Simulation summary

| crystal | case | method | remark | trap energy above the monoclinic HfO2 valence band, +3/+1 transition [eV] |
|---|---|---|---|---|
| an O vacancy with added H near the interface of monoclinic HfO2(001) on amorphous SiO2 | 5.9 Å into the monoclinic HfO2 from interface 1 | r²SCAN | one site in one model; the passivant doesn't stay bonded at the defect; its depth differs with its charge; the same calculation in HSE06 missed its lab check | 1.48 |